First-principles data

rhombohedral CdIn2PbO6 (space group #146)
functional: SevenNet-l3i5 (machine-learned potential)
isotropic shear modulus μ (Hill approximation): 44.85 GPa
VRH-averaged elastic modulus E: 120.6 GPa
C11: 215.7 GPa
C12: 120.8 GPa
C13: 87.40 GPa
C33: 161.2 GPa

orthorhombic Pt2CuAl (space group #47)
functional: LAK
density of states N(E) averaged over approximately E_F ± 0.2 eV: 0.222 states/eV per atom
average v_F: 9.025 10⁵ m/s

hexagonal TiAl2 (space group #191)
functional: PBEsol+SOC
density of states N(E) averaged over approximately E_F ± 0.2 eV: 1.028 states/eV per atom

tetragonal YLuTaAsO8 (space group #119)
functional: PET-OMAD-S (machine-learned potential)
mean atomic volume: 13.8 Å3/atom